| formula | symmetry | case | theory | remark | result |
|---|---|---|---|---|---|
| Pt2Cu | - | (0001) film, about 13 Å thick, with Au for the outermost Pt | HSE12s | - | D(E) averaged from about 0.2 eV below to about 0.2 eV above EF 0.299 states/eV per atom |
| PtAu3 | R-3m | (11-20) surface, 4.3 Å film | r²SCAN | doubtful | D(E) averaged from about 0.2 eV below to about 0.2 eV above EF 0.709 states/eV per atom |
| (010) TiCoNi4Al4 surface | Cm | 4.1 Å film | vdW-DF2 | - | D(E) averaged from about 0.2 eV below to about 0.2 eV above EF 0.758 states/eV per atom |
| Rh3Si | I4/mcm | (101) surface, 10.8 Å film | r²SCAN | - | D(E) averaged from about 0.2 eV below to about 0.2 eV above EF 0.893 states/eV per atom |
| (0001) Mn3Ga4 surface | R-3m | 19.5 Å film | r²SCAN | - | D(E) averaged from about 0.2 eV below to about 0.2 eV above EF 0.386 states/eV per atom; spin polarisation of the electronic states near the Fermi level -17.78 %; largest atomic spin magnetic moment 3.302 μB |
| Nb3C2 | R-3c | - | PBEsol | - | D(E) averaged from about 0.2 eV below to about 0.2 eV above EF 0.529 states/eV per atom; G_Hill 138.1 GPa; E_Hill 354.4 GPa; elastic constant C11 448.0 GPa; elastic constant C12 178.0 GPa; elastic constant C13 188.6 GPa |
| (110) FePt4Zn surface | P4/mmm | 7.7 Å film | HSE06 | - | D(E) averaged from about 0.2 eV below to about 0.2 eV above EF 0.358 states/eV per atom; spin polarisation of the electronic states near the Fermi level -2.04 % |
| (101) Ti3Cu2Ga surface | P4/mmm | 10.8 Å film | PBEsol | - | D(E) averaged from about 0.2 eV below to about 0.2 eV above EF 1.314 states/eV per atom |
| Ca2Ag | P-62m | - | r2SCAN+SOC | doubtful | D(E) averaged from about 0.2 eV below to about 0.2 eV above EF 0.628 states/eV per atom |
| (11-20) CoNi4Cu3 surface | P3m1 | 4.9 Å film | SOGGA | - | D(E) averaged from about 0.2 eV below to about 0.2 eV above EF 1.333 states/eV per atom; spin polarisation of the electronic states near the Fermi level -74.95 %; largest atomic spin magnetic moment 1.883 μB |
| MgPt3 | Pm-3m | - | SCAN+rVV10 | - | D(E) averaged from about 0.2 eV below to about 0.2 eV above EF 0.717 states/eV per atom; ⟨vF⟩ 5.240 10⁵ m/s |
| (001) Mo2Pd3 surface | I4/mmm | 9.9 Å film | r²SCAN | - | D(E) averaged from about 0.2 eV below to about 0.2 eV above EF 0.793 states/eV per atom |
| (110) HfTa3Si2 surface | Fmm2 | 6.6 Å film | HSE06 | - | D(E) averaged from about 0.2 eV below to about 0.2 eV above EF 0.641 states/eV per atom |
| MgZrSb | I4/mmm | - | MS-B86bl | - | D(E) averaged from about 0.2 eV below to about 0.2 eV above EF 0.461 states/eV per atom |
| UAl3 | Pm-3m | - | LDA (VWN) | not the ground state | D(E) averaged from about 0.2 eV below to about 0.2 eV above EF 1.551 states/eV per atom; spin polarisation of the electronic states near the Fermi level 39.56 %; largest atomic spin magnetic moment 1.669 μB |
| (110) CoPd3Ni3 surface | Imm2 | 10.6 Å film | r²SCAN | - | D(E) averaged from about 0.2 eV below to about 0.2 eV above EF 0.932 states/eV per atom; spin polarisation of the electronic states near the Fermi level -77.59 %; largest atomic spin magnetic moment 2.155 μB |